{"compound": "LiInS2 (lithium thioindate)", "space_group": "No. 155", "method": "GGA-PBE", "E_f [eV per atom]": -0.87}
{"compound": "Na2NiP2", "space_group": "No. 63", "method": "r²SCAN", "E_f [eV per atom]": -0.53}
{"compound": "SrBi2Al2O7", "space_group": "I4/mmm", "method": "r²SCANh", "E_f [eV per atom]": -2.40}
{"compound": "matlockite (PbClF)", "space_group": "P4/nmm", "lab value": "formation enthalpy = -534.7 kJ/mol (298 K)", "method": "HSE06+D3", "E_f [eV per atom]": -1.91}
{"compound": "MgSnF6", "space_group": "Fm-3m", "method": "r²SCAN+rVV10", "E_f [eV per atom]": -3.19}
{"compound": "Cs2Sn2Se2S3", "space_group": "C2/c", "method": "r²SCAN+rVV10", "E_f [eV per atom]": -0.92}
{"compound": "Tl8Bi2O7", "space_group": "No. 3", "system": "no spin", "method": "r²SCAN", "E_f [eV per atom]": -0.80}
{"compound": "MgTeO3 (magnesium tellurite)", "space_group": "No. 148", "method": "vdW-DF3-opt2", "E_f [eV per atom]": -1.89}